Computed values

| formula | symmetry | case | functional | harmonic mean of the directional hole effective masses [m_e] |
|---|---|---|---|---|
| Li5PSe | P4/mmm | on the lattice of Li5PS | vdW-DF3-opt2 | 0.454 |